{"formula": "low-density amorphous InGaZnO4 (5.53 g/cm³) with one O atom replaced by Cl", "case": "at an O site originally bonded to Ga at 1.81 Å, Ga at 1.90 Å, In at 2.14 Å", "xc": "DFT (r2SCAN)", "remark": "a learned potential made the glass; not checked against measurements; one site in one model; the ion has left its site, so it's more like an interstitial near a neutral vacancy", "(1-/1+) defect level below the bottom of the conduction band [eV]": -0.68}
{"formula": "a-SiC:H with 42 at.% H (modeled as Si40C44H60)", "case": "one HF molecule, at one cell's lowest site, centred 2.49 Å from the nearest atom of the undisturbed glass, closest contact H to H 1.59 Å, at rest", "xc": "r2SCAN+rVV10", "remark": "the glass is a bond-switching model", "maximum guest harmonic frequency in the frozen-host approximation [cm-1]": 3680, "2nd largest harmonic wavenumber of the guest species with the host immobilized [cm-1]": 510, "3rd highest harmonic vibrational wavenumber of the guest in the rigid glass [cm-1]": 450, "guest harm. vib. freq. (4th highest, glass fixed) [cm-1]": 110, "guest harm. vib. freq. (5th highest, glass fixed) [cm-1]": 50}
{"formula": "gas-phase dissociation Ta(NMe2) → Ta + NMe2", "xc": "ωB97M-V//ωB97X-D3(BJ)", "remark": "not checked against measurements; an atom's spin-orbit lowering may be too small", "bond dissociation energy D_0 [eV]": 3.41}
{"formula": "cyclo[CCCH2CH2CCHCH2CH]* + O* → cyclo[CCCH2CH2CCCH2CH]* + OH* on Ir(111)", "xc": "harmonic transition-state theory on optB88-vdW//rev-vdW-DF2", "remark": "the same calculation in rev-vdW-DF2 missed its lab check on barriers", "log10 of the forward rate constant in s⁻¹ at 200 °C, per site at unit coverages": -0.4, "log10 of the forward rate constant in s⁻¹ at 300 °C, per site at unit coverages": 2.1, "log10 of the forward rate constant in s⁻¹ at 400 °C, per site at unit coverages": 3.8, "log10(k_rev/s⁻¹) at 300 °C, per site at unit coverages": 3.7}
{"formula": "AlCl3 adsorption on chlorinated rutile-phase TiO2(110) (2.6 Cl_t and 2.6 Cl_br per nm²)", "case": "coverage 0.87 per nm², intact", "xc": "RPBE-D3//r2SCAN+rVV10", "remark": "not checked against measurements; depends on the slab's thickness; counts from the monomer, though the vapour can be largely dimers", "electronic adsorption energy ΔE_ads, exothermic negative [eV]": -1.37}
{"formula": "wurtzite-type GaN with zinc substituted on 4.17% and zirconium on 4.17% of the cation sites", "case": "stress-free, one quasi-random Ga44Zn2Zr2N48 cell", "xc": "hybrid DFT (HSE06)", "remark": "not checked against measurements", "c-axis longitudinal acoustic velocity with piezoelectric stiffening [km/s]": 7.87}
{"formula": "pristine Ru(0001)", "case": "surface Ru atom (bonded to 9 Ru, and to O and C of the adsorbate; level with the adsorbate-free surface's top heavy atom; one of 3 alike) beside intact adsorbed tricarbonyl(2,3-dimethylbutadiene)ruthenium, coverage 0.99 per nm²", "xc": "RPBE ΔSCF on r2SCAN+rVV10 geometries", "remark": "its lab check passed, but had no case like this; at best metastable, as a reacted form is lower", "E_B(Ru 3d5/2) (E_F = 0, calibrated to one experimental line) [eV]": 279.94, "Ru 3d5/2 CLS relative to the substrate component [eV]": -0.05}
{"formula": "YSi", "sg": "Cmcm", "case": "Y-Si divacancy", "xc": "r2SCAN + transition-state theory with r2SCAN vibrations", "remark": "this method missed its lab check on diffusion in compounds; a lower path may exist; uses lower magnetic states in which it wasn't relaxed", "log10 of the defect diffusion coefficient along the a axis in cm²/s at 300 °C": -17.9}
{"formula": "reaction Ta((CH3)3CNH)(NH)* → Ta((CH3)3CNH)N* + H* on N-terminated ε-TaN(10-11)", "xc": "harmonic transition-state theory on optB88-vdW//rev-vdW-DF2", "remark": "the same calculation in rev-vdW-DF2 missed its lab check on barriers", "log10 of the forward rate constant in s⁻¹ at 200 °C": 5.2, "log10 of the forward rate constant in s⁻¹ at 300 °C": 6.6, "log10 of the forward rate constant in s⁻¹ at 400 °C": 7.6, "log10(k_rev/s⁻¹) at 300 °C, per site at unit coverages": 0.5}
{"formula": "amorphous InGaZnO_x (In/Ga/Zn molar ratio 4/1/1)", "case": "In atom (neighbours O at 2.09, 2.14, 2.23, 2.28 and 2.29 Å; H at 2.02 Å; nearest metal Zn at 3.14 Å; 2.02 Å from the defect) at an O vacancy holding one H (charge +1; as H on metal; the missing O was bonded to 3 In and 1 Ga; nearest metals In at 2.2 Å, In at 2.2 Å, In at 2.3 Å, Ga at 2.4 Å and In at 3.1 Å)", "xc": "HSE06 ΔSCF on r2SCAN geometries", "remark": "not checked against measurements; a learned potential made the glass; without the cell's charged background, about 0.2 eV higher per unit of positive charge", "In 3d core-level shift (CLS) from the mean In binding energy in the pristine film [eV]": 0.13}
{"formula": "alpha-quartz silica", "sg": "P3221", "case": "interstitial S diffusion, path: the lowest for long-range travel along one line, charge -2", "xc": "hybrid DFT (HSE06)", "remark": "not checked against measurements", "migration barrier [eV]": 0.46}
{"formula": "O vacancy in the vicinity of the a-In3GaZn2O8/a-HfO2 interface", "case": "4.4 Å into the amorphous HfO2 from interface 1, at a site bonded to 3 Hf", "xc": "TASK", "remark": "one site in one model; one charge is only metastable; the glass itself may hold the carrier; the same calculation in HSE06 missed its lab check", "(+1/0) charge transition level above the a-In3GaZn2O8 VBM [eV]": 2.49}
{"formula": "wurtzite-type AlN with calcium substituted on 8.33% and hafnium on 8.33% of the cation sites", "case": "(0001) film at -1% biaxial strain, one quasi-random Al40Ca4Hf4N48 cell", "xc": "r2SCAN+rVV10", "remark": "not checked against measurements", "low-frequency dielectric constant for E ⊥ c, clamped cell": 8.59, "ε_33^S (static)": 10.67}
{"formula": "SiH4(ads) → SiH3(ads) + H(ads) on Mo(110) at a (CH3)3CN precoverage of 1.7 nm⁻²", "case": "1.75 nm² cell", "xc": "optB88-vdW//rev-vdW-DF2", "remark": "the same calculation in rev-vdW-DF2 missed its lab check on clean surfaces' barriers; no saddle was found on the path", "highest energy on the proposed pathway, relative to the vapour-phase reactant [eV]": -2.40}
{"formula": "Ge segregated at the Σ3 (111)[1-10] symmetric tilt grain boundary in fcc Cu", "case": "one solute atom per 0.66 nm²", "xc": "DFT (r2SCAN)", "remark": "only its sign was checked against measurements", "solute-induced change in the work of separation per solute atom in the Rice-Wang model, lowest-energy site on either fracture surface (negative = embrittling) [eV]": -0.83, "ΔW_sep (solute at its lowest-energy fracture-surface site) [J/m2]": -0.20}
{"formula": "GdScO3 crystallized in a perovskite lattice", "case": "(001) film at +1% biaxial strain, space group P21/m", "xc": "r2SCAN+rVV10", "remark": "not checked against measurements", "effective coordination number of Sc": 6, "maximum displacement of scandium atoms from their ideal sites [Å]": 0.00, "maximum displacement of oxygen atoms from their ideal sites [Å]": 0.74}